Crystal; Space group; System; Method; Remark; Result; experiment
C12H4Cl8CrN2; C2/c; -; r2SCAN+rVV10; -; valence-band separation Ev1 − Ev2 0.00 eV; -
orthorhombic NbO(AsO4); Pna21; -; r2SCAN meta-GGA; -; "hole eff. mass (c direction) 5.5 mₑ; b-axis hole mass mh,b 7.1 mₑ; hole effective mass along the a axis 24 mₑ"; -
orthorhombic barium tin sulfide (Ba2SnS4); Pna21; -; r2SCAN+rVV10; -; E_form -1.69 eV/atom; -
MnSiO3; Pbcn; -; r2SCAN+U; -; "dE_g/dP -27.6 meV/GPa; calculated bandgap volume deformation potential αV 2.53 eV; fractional change in magnetic moment per fractional change in volume 0.05; bulk modulus −V(∂P/∂V) 91.6 GPa"; MnSiO3 (clinopyroxene P21/c): bulk modulus 102 GPa
antiperovskite La3AlN; Pm-3m; -; r2SCAN+rVV10; -; "number of 2p electrons per nitrogen atom in filled states 3.9; barycentre of the filled part of the N 2p band referenced to the Fermi energy -2.98 eV"; -
elpasolite Cs2NaErF6; -; -; r2SCAN meta-GGA; -; "shortest Er–F bond length 2.15 Å; shortest Na–F bond length 2.34 Å; shortest Cs–F bond length 3.18 Å"; -
tetragonal zinc manganese tungsten oxide (ZnMnWO6); P42nm; -; r2SCAN+U shifted to the HSE06 gap; -; "refractive index perpendicular to the c axis at 589 nm 2.71; refractive index along the c axis at 589 nm 2.74"; -
orthorhombic Y4CrOS6; Pmn21; -; r2SCAN meta-GGA; -; "number of 4d electrons per yttrium atom in filled states 1.4; centroid of the occupied Y 4d PDOS (E_VBM = 0) -4.08 eV; number of 3d electrons per chromium atom in filled states 4.7; centroid of the occupied Cr 3d PDOS (E_VBM = 0) -2.29 eV; number of 2p electrons per oxygen atom in filled states 4.9; centroid of the occupied O 2p PDOS (E_VBM = 0) -5.19 eV"; -
monoclinic Ti6Sn2ON; C2/m; -; r2SCAN meta-GGA; -; "number of 3d electrons per titanium atom in filled states 2.9; barycentre of the filled part of the Ti 3d band referenced to the Fermi energy -1.89 eV; number of 5s electrons per tin atom in filled states 1.3; barycentre of the filled part of the Sn 5s band referenced to the Fermi energy -8.57 eV; number of 5p electrons per tin atom in filled states 3.2; barycentre of the filled part of the Sn 5p band referenced to the Fermi energy -3.21 eV"; -
Gd2Zn17; R-3m; 155Gd Mössbauer spectrum; r2SCAN meta-GGA; -; "gadolinium isomer shift δIS (rel. to source in SmPd3 matrix) 0.60 mm/s; quadrupole coupling eQV_zz at the Gd site -0.42 mm/s; gadolinium electric field gradient (Vzz) -0.96 ×10²¹ V/m²; Gd quadrupolar asymmetry parameter ηQ 0.14"; -
orthorhombic titanium copper carbide (Ti4CuC2); Cmcm; -; r2SCAN meta-GGA; -; "mean Bader basin volume V_Bader of Ti 10.1 Å³; mean Bader basin volume V_Bader of Cu 20.5 Å³; mean Bader basin volume V_Bader of C 13.7 Å³"; -
orthorhombic potassium zinc telluride (K2ZnTe2); Ibam; -; r2SCAN+rVV10 shifted to the HSE06 gap; -; "long-wavelength refractive index 2.19; optical dielectric constant 4.81; n(589 nm) 2.33; long-wavelength Δn 0.112; 589 nm birefringence 0.134; Abbe value 11"; -
monoclinic yttrium platinum fluoride (YPtF7); P21/c; -; r2SCAN meta-GGA; -; "yttrium electric field gradient (Vzz) -5.25 ×10²¹ V/m²; Y quadrupolar asymmetry parameter ηQ 0.21"; -
rhombohedral bismuth copper sulfide (BiCuS2); R-3m; -; r2SCAN+rVV10; -; "conduction-band density-of-states effective mass 0.43 mₑ; effective density of states in the conduction band at 300 K 7e+18 per cm³; ΔE to next CB 1.21 eV; mh* 0.90 mₑ; mdh* 5.9 mₑ; hole effective density of states (Nv) at 300 K 3.6e+20 per cm³"; -
cubic zinc protactinium fluoride (ZnPaF6); Fm-3m; -; HSE06 hybrid DFT; -; calculated band gap Eg 3.53 eV; -
rhombohedral La-Rh-Ir-Pt compound La6Rh2IrPt; R3; -; r2SCAN meta-GGA; -; "density of states at the Fermi energy including spin-orbit interaction 0.67 per eV per atom; binding energy per atom relative to free atoms (SOC included) 5.27 eV/atom"; -
tetragonal Zr-Co-Cu compound Zr4CoCu; P4/mcc; -; r2SCAN meta-GGA; -; "mean Bader basin volume V_Bader of Zr 18.6 Å³; mean Bader basin volume V_Bader of Co 18.7 Å³; mean Bader basin volume V_Bader of Cu 19.2 Å³"; -
hexagonal scandium nickel silicide (Sc6NiSi2); P-62m; -; r2SCAN meta-GGA; -; "nickel electric field gradient (Vzz) 6.22 ×10²¹ V/m²; Ni quadrupolar asymmetry parameter ηQ 0.00; Ni quadrupolar coupling magnitude 24.4 MHz; highest Ni NQR frequency 12.2 MHz; silicon electric field gradient (Vzz) 1.92 ×10²¹ V/m²; Si quadrupolar asymmetry parameter ηQ 0.00"; -
monoclinic dysprosium iridium fluoride (DyIrF7); P21; -; r2SCAN meta-GGA; 4f levels left out; "calculated direct band gap 0.61 eV; calculated band gap with SOC 0.60 eV"; -
tetragonal lanthanum cobalt ruthenium boride (LaCoRuB2); I-4m2; -; r2SCAN meta-GGA; -; "mean Bader basin volume V_Bader of La 21.2 Å³; mean Bader basin volume V_Bader of Co 12.0 Å³; mean Bader basin volume V_Bader of Ru 16.4 Å³; mean Bader basin volume V_Bader of B 11.6 Å³"; -
monoclinic Yb(HF)(BF4)2F; P21/m; -; r2SCAN meta-GGA; -; calculated band gap Eg 1.07 eV; -
Mn2(SO4)3; R-3; -; HSE06 hybrid DFT; -; calculated direct band gap 1.69 eV; -
tetragonal Zr-Rh-Pt-Zn compound ZrRhPtZn; I-4m2; -; r2SCAN meta-GGA; -; "elastic tensor component C11 239 GPa; elastic tensor component C12 165 GPa; elastic tensor component C13 162 GPa; elastic tensor component C33 274 GPa; elastic tensor component C44 86.3 GPa; elastic tensor component C66 122 GPa"; -
hexagonal cesium potassium nickel arsenide (Cs2K3NiAs2); P63/mmc; -; r2SCAN+rVV10 shifted to the HSE06 gap; -; "long-wavelength refractive index 2.60; optical dielectric constant 6.76; n(589 nm) 2.41; long-wavelength Δn 0.559; 589 nm birefringence 0.452; threshold energy for direct absorption of 1 per micrometer 0.88 eV"; -